First-principles data

CrO4Zn2 (Imma) | r2SCAN+U | formation energy per atom -1.83 eV per atom
Rb(NH3)2Te (C2/c) | r2SCAN+rVV10 | formation energy per atom -0.48 eV per atom
Al2MnRu (P4/mmm) | r2SCAN meta-GGA | formation energy per atom -0.57 eV per atom
Ge2SbTi8 (C2/m) | r2SCAN meta-GGA | formation energy per atom -0.45 eV per atom